Simulation summary

LiYPo$_2$ (11-20) (space group #166), 13.1 Å film; r2SCAN meta-GGA; theoretical band-gap energy 1.37 eV
IrPt3Sb8 (space group R-3); HSE06 hybrid DFT; theoretical band-gap energy 0.00 eV
InAl$_4$P$_3$Sb$_2$ (space group #160); WC; theoretical band-gap energy 0.48 eV
perovskite CaHfS$_3$; HSE06 hybrid DFT; theoretical band-gap energy 2.34 eV
Mg$_2$CoBr$_6$ (space group #162); HSEsol; theoretical band-gap energy 3.53 eV
CaZn$_3$Ge$_2$ (001) (space group #12), 13.5 Å film; DFT (PBEsol); theoretical band-gap energy 0.00 eV
FeRhPd (100) (space group #129), 5.4 Å film; HSE06 hybrid DFT; theoretical band-gap energy 0.00 eV
Ti$_2$Co$_3$Ir$_2$Pt (space group #12); DFT (PBEsol); theoretical band-gap energy 0.00 eV
SrNiSi$_2$ (11-20) (space group #160), 5.8 Å film; mBEEF; theoretical band-gap energy 0.00 eV
Y$_2$CF$_2$ (11-20) (space group #164), 10.9 Å film; WC; theoretical band-gap energy 1.18 eV
CdZnS$_2$ (space group #26); HSE06 hybrid DFT; theoretical band-gap energy 2.60 eV
ScNiP (001) (space group #62), 14.0 Å film; r2SCAN meta-GGA; theoretical band-gap energy 0.00 eV